Calculated properties

Al1 Zr1 (P4/mmm) by r2SCAN -> CIELAB lightness L* 75, CIELAB a* (+ red, − green) 2, b* coordinate in CIELAB colour space 1, metric chroma C*$_{ab}$ 2